{"formula": "reaction Ru(acac)2(CO)2(g) + 25/3 O3(g) → Ru(s) + 12 CO2(g) + 7 H2O(g)", "case": "acac: acetylacetonate", "xc": "ωB97M(2) with measured sublimation enthalpies", "remark": "the same calculation in ωB97M-V missed its lab check", "ΔH_rxn(298 K) [eV]": -69.23}
{"formula": "reaction 1/2 [ScCl3]2(g) + SiCl4(g) + 7/2 H2(g) → ScSi(s) + 7 HCl(g)", "xc": "ωB97M(2) with measured sublimation enthalpies and rev-vdW-DF2's formation energy of the solid", "remark": "the same calculation in ωB97M-V missed its lab check", "ΔH_rxn(298 K) [eV]": 6.40}
{"formula": "reaction Mo(N(CH3)2)4(g) + 4 BH3(g) → Mo(s) + 4 BH2N(CH3)2(g) + 2 H2(g)", "xc": "ωB97M-V with measured sublimation enthalpies", "remark": "this method missed its lab check", "ΔH_rxn(298 K) [eV]": -8.94}
{"formula": "reaction Ir(hfac)(CO)2(g) + 3/2 HCHO(g) → Ir(s) + 2 CF3CHO(g) + 1/2 C2H4(g) + 7/2 CO(g)", "case": "hfac: hexafluoroacetylacetonate", "xc": "ωB97M-V with measured sublimation enthalpies", "remark": "this method missed its lab check", "ΔH_rxn(298 K) [eV]": 1.33}
{"formula": "reaction WO2Cl2(g) + 1/4 (CH3)3CNH2(g) → W(s) + CO2(g) + 2 HCl(g) + 1/4 NH3(g)", "xc": "ωB97M(2) with measured sublimation enthalpies", "remark": "the same calculation in ωB97M-V missed its lab check", "ΔH_rxn(298 K) [eV]": 1.92}
{"formula": "reaction Ni(tmeda)Cl2(g) + 3 Al(CH3)3(g) → NiAl(s) + 2 Al(CH3)2Cl(g) + tmeda(g) + 5 CH3(g)", "case": "tmeda: tetramethylethylenediamine", "xc": "ωB97M-V with measured sublimation enthalpies and rev-vdW-DF2's formation energy of the solid", "remark": "this method missed its lab check", "ΔH_rxn(298 K) [eV]": 6.22}